Computed values

We ran HSE06 on Y on Hf's site next to a vacancy of O in HfO2 (space group Pca21) (charge 0, spin 1/2, on the O site with 3 Hf at a mean 2.10 Å, about C1 symmetry, nucleus: O with 4 Hf at 2.04 to 2.25 Å, 5.46 Å from the atom with the most spin) (remark: the electron may be partly the host's own) and found that its principal component of A(¹⁷O) with the smallest absolute value is -8.04 MHz, its oxygen-17 hyperfine interaction tensor eigenvalue with the middle absolute value is -8.07 MHz, its principal component of A(¹⁷O) with the largest absolute value is -12.7 MHz and its core correction A1c to the ¹⁷O Fermi-contact hyperfine coupling is 1.03 MHz. We ran HSE06 on Cl on O's site next to Ge on Zr's site in monoclinic ZrO2 (space group P21/c) (charge 0, spin 1/2, on the O site with 3 Zr at a mean 2.09 Å, about C1 symmetry, nucleus: O with 1 Ge at 1.86 Å and 3 Zr at 2.15 to 2.29 Å, 1.86 Å from the atom with the most spin) (remark: this charge is never the stable one) and found that its principal component of A(¹⁷O) with the smallest absolute value is -39.2 MHz, its oxygen-17 hyperfine interaction tensor eigenvalue with the middle absolute value is -39.2 MHz, its principal component of A(¹⁷O) with the largest absolute value is -66.3 MHz and its core correction A1c to the ¹⁷O Fermi-contact hyperfine coupling is 6.53 MHz. We ran HSE06 on C on O's site next to Zn on Al's site in alpha-Al2O3 (space group R-3c) (charge +2, spin 1/2, about C1 symmetry, nucleus: O with 1 C at 1.42 Å and 3 Al at 1.90 to 2.16 Å, 1.42 Å from the atom with the most spin) and found that its principal component of A(¹⁷O) with the smallest absolute value is 3.62 MHz, its oxygen-17 hyperfine interaction tensor eigenvalue with the middle absolute value is 5.20 MHz, its principal component of A(¹⁷O) with the largest absolute value is -37.2 MHz and its core correction A1c to the ¹⁷O Fermi-contact hyperfine coupling is 9.57 MHz. We ran HSE06 on the tantalum–vacancy complex (Ta_Hf–Vac_O) in HfZrO4 (space group Pc, No. 7) (polar orthorhombic phase, Hf and Zr in alternate (001) planes, charge -2, spin 1/2, on the O site with 1 Hf and 2 Zr at a mean 2.11 Å, about C1 symmetry, nucleus: O with 1 Hf at 2.05 Å, 1 Ta at 2.12 Å and 1 Zr at 2.15 Å, 2.12 Å from the atom with the most spin) and found that its principal component of A(¹⁷O) with the smallest absolute value is -0.33 MHz, its oxygen-17 hyperfine interaction tensor eigenvalue with the middle absolute value is -0.34 MHz, its principal component of A(¹⁷O) with the largest absolute value is -14.1 MHz and its core correction A1c to the ¹⁷O Fermi-contact hyperfine coupling is 2.41 MHz. We ran HSE06 on gallium-site iridium in beta-Ga2O3 (charge +1, spin 1/2, on the Ga site with 6 O at a mean 2.00 Å, about Cs symmetry, nucleus: O with 3 Ga at 1.91 to 2.14 Å and 1 Ir at 1.99 Å, 1.99 Å from the atom with the most spin) and found that its principal component of A(¹⁷O) with the smallest absolute value is 3.27 MHz, its oxygen-17 hyperfine interaction tensor eigenvalue with the middle absolute value is 6.36 MHz, its principal component of A(¹⁷O) with the largest absolute value is -12.8 MHz and its core correction A1c to the ¹⁷O Fermi-contact hyperfine coupling is 2.64 MHz. When Zr on Si's site next to interstitial K in α-quartz SiO2 (space group P3221) (charge 0, spin 1/2, about C1 symmetry, nucleus: O with 1 Si at 1.58 Å, 1 Zr at 2.03 Å and 1 K at 2.65 Å, 2.03 Å from the atom with the most spin) is calculated with HSE06 (remark: this charge is never the stable one), the principal component of A(¹⁷O) with the smallest absolute value is 0.31 MHz, the oxygen-17 hyperfine interaction tensor eigenvalue with the middle absolute value is -0.88 MHz, the principal component of A(¹⁷O) with the largest absolute value is -9.96 MHz and the core correction A1c to the ¹⁷O Fermi-contact hyperfine coupling is 1.66 MHz. When N on O's site next to N on O's site in rutile GeO2 (space group P42/mnm) (charge -1, spin 1/2, about C1 symmetry, nucleus: O with 3 Ge at 1.85 to 1.91 Å, 2.71 Å from the atom with the most spin) is calculated with HSE06, the principal component of A(¹⁷O) with the smallest absolute value is -0.60 MHz, the oxygen-17 hyperfine interaction tensor eigenvalue with the middle absolute value is -0.89 MHz, the principal component of A(¹⁷O) with the largest absolute value is -8.35 MHz and the core correction A1c to the ¹⁷O Fermi-contact hyperfine coupling is 1.67 MHz.